Y2CuGe4 (yttrium copper germanide) in No. 38 / r²SCAN / volume 20 Å³/atom